r²SCAN+rVV10 predicts that a Cl atom (bonded to Nb; accepting 2 H bonds from N; one of 5 alike) of intact adsorbed NbCl5 on (0001) face of beta-Si3N4 bearing 6.0 NH2 and 6.0 NH species per square nanometre (coverage 0.67 × 10¹⁴ cm⁻²) has an interatomic distance between bonded Cl and Nb atoms of 2.35 angstrom, a d_min(H···A) for H-bonds accepted from N of 2.38 angstrom and a height h above the top non-H atom of the adsorbate-free slab of 2.3 angstrom.
r²SCAN+rVV10 gives a Cl atom (bonded to Nb) of intact adsorbed NbCl5 on adsorbate-free Ru (0001) facet (coverage 0.99 × 10¹⁴ cm⁻²) an interatomic distance between bonded Cl and Nb atoms of 2.37 angstrom and a height h above the top non-H atom of the adsorbate-free slab of 4.5 angstrom.